{"formula": "amorphous InGaZnO4 (cooled at 270 K/ps)", "case": "In atom (bonded to 5 O at 2.05 to 2.41 Å), defect-free, quenched sample 8", "xc": "r²SCAN", "remark": "such values missed their lab check, which had only other elements; a learned potential made the glass", "QCC C_Q for In-115 [MHz]": -230, "electric field gradient asymmetry parameter": 0.89}
{"formula": "W-site P at the symmetric tilt grain boundary with (103) boundary plane and [010] tilt axis in C11b WSi₂", "case": "most stable site, one solute atom per 1.00 nm²", "xc": "r²SCAN", "minimum P-Si distance from the solute [angstrom]": 2.26, "minimum P-W distance from the solute [angstrom]": 2.62, "Bader charge of the P solute [e]": -1.39, "P solute Voronoi volume [Å^3]": 13.9}
{"formula": "oxygen vacancy with 2 incorporated hydrogen atoms near the interface of amorphous HfO₂ on amorphous InGa₃Zn₂O₈", "case": "2.0 Å into the amorphous HfO2 from interface 1", "xc": "HISS", "remark": "one site in one model; includes a wider rearrangement of the stack; a lower structure may be missing; the passivant doesn't stay bonded at the defect; not checked against measurements", "binding energy of 2 H relative to free atoms (positive = bound), with the Fermi level at the valence band maximum of amorphous InGa₃Zn₂O₈ [eV]": 12.43, "EB (positive = exothermic binding) from 2 atomic H, midgap EF in a-InGa₃Zn₂O₈ [eV]": 8.62, "total binding energy with respect to 2 isolated H atoms (positive = stable), Fermi level at the a-InGa₃Zn₂O₈ conduction band edge [eV]": 4.81}
{"formula": "V_O in a-In-Zn-O (In:Zn = 1:3)", "case": "153-atom sample no. 7", "xc": "DD-PBE0 + transition-state theory with r2SCAN prefactors", "remark": "a learned potential made the glass; not checked against measurements; corrected for the glass's own relaxation", "Ea from an Arrhenius fit of the defect diffusivity over 100–400 °C, charge state +2 [eV]": 1.23, "base-10 logarithm of the diffusivity prefactor D0 in cm²/s in the +2 charge state, 100–400 °C": -1.9}